Simulation summary

hybrid DFT (HSE06) predicts that an Ir dopant on a Hf site in baddeleyite-type hafnium dioxide (net spin 1 μB at charge -4 and 0 μB at charge -5, in a metastable form at charge -4) (remark: it has rearranged away from the named sites; one charge is never the lowest (negative U); the host also self-traps holes; such energies were too low in their lab check) has a vertical emission energy for radiative hole capture at charge state -5 of 3.37 eV and a vertical photoionization energy for hole emission from charge state -4 of 5.59 eV.